First-principles data

We ran r²SCAN+rVV10 on MgRu2O6 (magnesium ruthenium oxide) [Pbcn, no. 60] and found that its ρ_calc is 5.63 g/cm³, its energy above the convex hull of competing phases is 38 meV/atom and its cohesive energy per atom is 5.12 eV per atom.
When U2TiC2 (uranium titanium carbide) [P2/c, no. 13] is calculated with DFT (r2SCAN), the ρ_calc is 13.04 g/cm³, the energy above the convex hull of competing phases is 59 meV/atom, the cohesive energy per atom is 6.65 eV per atom and the total density of states (TDOS) at EF is 0.89 per eV per atom.
We ran DFT (r2SCAN) on MnAlSi2 (manganese aluminum silicide) [Cmcm, no. 63] and found that its ρ_calc is 3.66 g/cm³, its energy above the convex hull of competing phases is 233 meV/atom, its cohesive energy per atom is 4.04 eV per atom and its total density of states (TDOS) at EF is 0.36 per eV per atom.
When Pd2CoSb (palladium cobalt antimonide) [I4/mmm, no. 139] is calculated with DFT (r2SCAN), the ρ_calc is 10.36 g/cm³, the energy above the convex hull of competing phases is 223 meV/atom, the cohesive energy per atom is 3.98 eV per atom and the total density of states (TDOS) at EF is 0.41 per eV per atom.
When InAlSn3N4 (indium aluminum tin nitride) [P1, no. 1] is calculated with DFT (r2SCAN), the ρ_calc is 6.44 g/cm³, the energy above the convex hull of competing phases is 111 meV/atom, the cohesive energy per atom is 4.16 eV per atom and the total density of states (TDOS) at EF is 0.10 per eV per atom.
We ran DFT (r2SCAN) on MnAl3 [I4/mmm] and found that its ρ_calc is 3.92 g/cm³, its energy above the convex hull of competing phases is 4 meV/atom, its cohesive energy per atom is 3.72 eV per atom and its total density of states (TDOS) at EF is 0.40 per eV per atom. Experiment gives MnAl3 (phase not stated) a density of 3.896 g/cm³ (X-ray).
When Nb2SeS2 [C2221, no. 20] is calculated with r²SCAN+rVV10, the ρ_calc is 5.71 g/cm³, the energy above the convex hull of competing phases is 5 meV/atom and the cohesive energy per atom is 5.73 eV per atom.
When intermetallic Ta2ReOs3Al2 [Pn-3m, no. 224] is calculated with DFT (r2SCAN), the ρ_calc is 16.31 g/cm³, the energy above the convex hull of competing phases is 49 meV/atom, the cohesive energy per atom is 7.43 eV per atom and the total density of states (TDOS) at EF is 0.49 per eV per atom.
When HfMo4C5 (hafnium molybdenum carbide) [R-3m, no. 166] is calculated with DFT-PBEsol, the ρ_calc is 9.89 g/cm³, the energy above the convex hull of competing phases is 36 meV/atom and the total density of states (TDOS) at EF is 0.23 per eV per atom.
When AgTiO2 [P63/mmc] is calculated with r²SCAN+U, the ρ_calc is 5.29 g/cm³, the energy above the convex hull of competing phases is 290 meV/atom and the total density of states (TDOS) at EF is 0.31 per eV per atom.
When LiAg2VO4 [P2/c] is calculated with DFT (r2SCAN), the ρ_calc is 5.17 g/cm³, the energy above the convex hull of competing phases is 36 meV/atom and the cohesive energy per atom is 4.58 eV per atom.
When tapiolite iron(II) tantalate is calculated with r²SCAN+U+rVV10, the ρ_calc is 8.21 g/cm³ and the energy above the convex hull of competing phases is -48 meV/atom. Measurements on it find a density of 7.9 g/cm³ (tapiolite, 298 K).
When ZnFeSrGeAs [P4/nmm, no. 129] is calculated with DFT (r2SCAN), the ρ_calc is 5.76 g/cm³, the cohesive energy per atom is 3.42 eV per atom and the total density of states (TDOS) at EF is 0.204 per eV per atom.
When Cu2SnO5 (copper tin oxide) [P1, no. 1] is calculated with r²SCAN+rVV10, the ρ_calc is 5.92 g/cm³, the energy above the convex hull of competing phases is 93 meV/atom, the cohesive energy per atom is 4.31 eV per atom and the total density of states (TDOS) at EF is 0.06 per eV per atom.
When Ti2V3H (titanium vanadium hydride) [I-4m2, no. 119] is calculated with DFT (r2SCAN), the ρ_calc is 5.26 g/cm³, the energy above the convex hull of competing phases is 55 meV/atom, the cohesive energy per atom is 4.38 eV per atom and the total density of states (TDOS) at EF is 1.01 per eV per atom.
We ran r²SCAN+U+rVV10 on InGeF7 [Pnma, no. 62] (without spin polarization) and found that its ρ_calc is 4.47 g/cm³.
When ZnPdScF7 (zinc palladium scandium fluoride) [P21/c, no. 14] is calculated with DFT (r2SCAN), the ρ_calc is 4.93 g/cm³ and the cohesive energy per atom is 4.45 eV per atom.
When ScTa3N6 [Ibca] is calculated with DFT (r2SCAN), the ρ_calc is 9.49 g/cm³, the energy above the convex hull of competing phases is 19 meV/atom and the cohesive energy per atom is 7.10 eV per atom.
When Co3Ni [I4/mmm] is calculated with DFT (r2SCAN), the ρ_calc is 9.14 g/cm³, the energy above the convex hull of competing phases is 17 meV/atom, the cohesive energy per atom is 4.71 eV per atom and the total density of states (TDOS) at EF is 0.67 per eV per atom.
When Cr6TeO12 [R-3, no. 148] is calculated with DFT (r2SCAN), the ρ_calc is 4.70 g/cm³, the cohesive energy per atom is 4.98 eV per atom and the total density of states (TDOS) at EF is 0.277 per eV per atom.
When ScIrS3 (scandium iridium sulfide) [P-1, no. 2] is calculated with r²SCAN+rVV10, the ρ_calc is 5.79 g/cm³, the energy above the convex hull of competing phases is 46 meV/atom and the cohesive energy per atom is 5.53 eV per atom.
We ran DFT (r2SCAN) on CaCrC [P63/mmc] and found that its ρ_calc is 3.73 g/cm³, its energy above the convex hull of competing phases is 377 meV/atom, its cohesive energy per atom is 4.17 eV per atom and its total density of states (TDOS) at EF is 0.26 per eV per atom.
When MnHfTi4N5 (manganese hafnium titanium nitride) [P4/nmm, no. 129] is calculated with DFT (r2SCAN), the ρ_calc is 7.25 g/cm³, the energy above the convex hull of competing phases is 44 meV/atom, the cohesive energy per atom is 6.47 eV per atom and the total density of states (TDOS) at EF is 0.46 per eV per atom.
We ran DFT (r2SCAN) on Ti5Mn4SnH4 [Cmmm] and found that its ρ_calc is 5.65 g/cm³, its cohesive energy per atom is 3.81 eV per atom and its total density of states (TDOS) at EF is 0.323 per eV per atom.
We ran DFT (r2SCAN) on BaZnTi2N4 (barium zinc titanium nitride) [P-62c, no. 190] and found that its ρ_calc is 4.37 g/cm³, its energy above the convex hull of competing phases is 15 meV/atom and its cohesive energy per atom is 5.28 eV per atom.
When SnZn2SbAsTe [P3m1, no. 156] is calculated with r²SCAN+rVV10, the ρ_calc is 5.64 g/cm³, the energy above the convex hull of competing phases is 66 meV/atom, the cohesive energy per atom is 2.75 eV per atom and the total density of states (TDOS) at EF is 0.13 per eV per atom.
We ran DFT (r2SCAN) on Hf5C2 (hafnium carbide) [Cm, no. 8] and found that its ρ_calc is 12.66 g/cm³, its energy above the convex hull of competing phases is 20 meV/atom, its cohesive energy per atom is 7.36 eV per atom and its total density of states (TDOS) at EF is 0.40 per eV per atom.
We ran DFT (r2SCAN) on Zn3GaN3 (zinc gallium nitride) [C2/c, no. 15] and found that its ρ_calc is 6.28 g/cm³ and its cohesive energy per atom is 3.27 eV per atom.
We ran r²SCAN+rVV10 on Bi2IrVTe6 (bismuth iridium vanadium telluride) [R-3m, no. 166] and found that its ρ_calc is 8.27 g/cm³, its energy above the convex hull of competing phases is 78 meV/atom, its cohesive energy per atom is 3.56 eV per atom and its total density of states (TDOS) at EF is 0.31 per eV per atom.
We ran r²SCAN+rVV10 on Pt2ScInTe5 [P3m1] and found that its ρ_calc is 8.32 g/cm³, its energy above the convex hull of competing phases is 97 meV/atom, its cohesive energy per atom is 4.16 eV per atom and its total density of states (TDOS) at EF is 0.25 per eV per atom.
When SnNbSe4 (tin niobium selenide) [C2/m, no. 12] is calculated with r²SCAN+rVV10, the ρ_calc is 6.36 g/cm³, the energy above the convex hull of competing phases is 132 meV/atom, the cohesive energy per atom is 4.10 eV per atom and the total density of states (TDOS) at EF is 0.39 per eV per atom.
When Fe10V9O30 (iron vanadium oxide) [P1, no. 1] is calculated with r²SCAN+U, the ρ_calc is 4.94 g/cm³ and the energy above the convex hull of competing phases is 36 meV/atom.